{"compound": "gas-phase reaction between Nb(CH3)3Cl2 and SiCl3 yielding Nb(CH3)3Cl and SiCl4 by abstraction", "method": "ωB97X-D3(BJ)", "length of the reacting Nb–Cl bond in the first reactant [Å]": 2.32, "first-reactant Mayer bond order for the Nb–Cl bond that undergoes reaction": 1.15, "first reactant's Hirshfeld charge on niobium [e]": 0.79}